DFT results

Crystal & Space group & Case & Theory & Remark & ω$_{max}$(Γ) [cm-1] \\
\hline
Sb$_{2}$S$_{3}$ & R$\bar{3}$m & biaxially strained by +2.4% in the (0001) plane, cell otherwise fixed & PET-OMat-S+D3(BJ) (machine-learned potential) & without LO-TO splitting & 266 \\